We ran LAK + Boltzmann transport with a constant relaxation time on Mg3Pd [P63/mmc] (r2SCAN structure) (remark: the same calculation in r2SCAN missed its lab check on Hall coefficients for a constant mean free path; a component's sign depends on the scattering that is assumed) and found that its ordinary weak-field Hall coefficient at 295 K (negative if electron-like) (field along a) is 0.156 ×10⁻¹⁰ m³/C, its ordinary weak-field Hall coefficient at 295 K (negative if electron-like) (field along c) is 1.03 ×10⁻¹⁰ m³/C and its ordinary weak-field Hall coefficient at 295 K (negative if electron-like) (averaged over directions) is 0.448 ×10⁻¹⁰ m³/C.
When the fourth transition state in the aqueous cleavage of the Si-O bond of Si(NH2)2(OH)-OSiH3 (a cluster model of silicon oxynitride) by HF2⁻ (3 further explicit waters, etchant at 1 mol/L, associative path; at this point: Si-O breaks) is calculated with B3LYP-D4/C-PCM, the Si-O distance (bond to the leaving group) is 2.751 Å and the magnitude of the imaginary frequency is 134 cm-1.